- free-standing 6-cation-layer (0001) slab of hexagonal P-3m1 La₂O₃, indexed on a 3.9 × 3.9 × 6.1 Å cell, 2×2 cell, bare, doped with 1 Si for La and 1 N for O per 53 Å² cell, dopants in the outermost cation layer: PBEsol on r2SCAN+rVV10 geometries (remark: not checked against measurements; includes a lasting rearrangement of the host) solution energy (taking up α-cristobalite and NH3 and giving off hexagonal La2O3 and H2O) 1.422 eV per Si, ΔE_vac(doped) − ΔE_vac(undoped) with ΔE_vac taken as dopant-side face minus far face -0.44 eV
- hydroxylated monoclinic HfO₂(-111) surface (2.3 terminal OH/nm², 2.3 bridging OH/nm²), Cl atom (bonded to Hf; accepting an H bond from O) of intact adsorbed HfCp2Cl2, surface coverage 0.76 nm⁻²: HSE06 ΔSCF on r2SCAN+rVV10 geometries (remark: not checked against measurements) core-level Cl 2p3/2 binding-energy shift (relative to Cl bonded to Hf in gaseous HfCp2Cl2) -0.89 eV
- 4H-SiC [P6₃mc, hexagonal], Cl substituting for C, 4H structure, h site of the C sublattice, charge-neutral, 1 unpaired spin, 1×10²⁰ defects per cm³: r2SCAN + T-matrix and Boltzmann transport (remark: this method missed its lab check; leaves out scattering by the defect's spin or reorientation) avg. phonon-defect relaxation rate 1/τ_def (f = 2 THz) 0.19 ns⁻¹, avg. phonon-defect relaxation rate 1/τ_def (f = 3 THz) 1.2 ns⁻¹, avg. phonon-defect relaxation rate 1/τ_def (f = 4 THz) 5.4 ns⁻¹, avg. phonon-defect relaxation rate 1/τ_def (f = 6 THz) 110 ns⁻¹, avg. phonon-defect relaxation rate 1/τ_def (f = 8 THz) 170 ns⁻¹, avg. phonon-defect relaxation rate 1/τ_def (f = 12 THz) 110 ns⁻¹
- NH₂/NH-terminated β-Si₃N₄(0001) (6.0 NH₂ nm⁻², 6.0 NH nm⁻²), band of the rock of NH2 bonded to Si (mixed with the antisymmetric Si-N stretch of NH bonded to two Si; 4 modes per cell) at the reacting site before the step N-H* + HfCl4 → N-HfCl3* + HCl, cell area 1.5 nm²: PBEsol (remark: such values missed their lab check in r2SCAN+rVV10; less sure, as it couples to atoms that were held) harmonic vibrational frequency (intensity-weighted average) 893 1/cm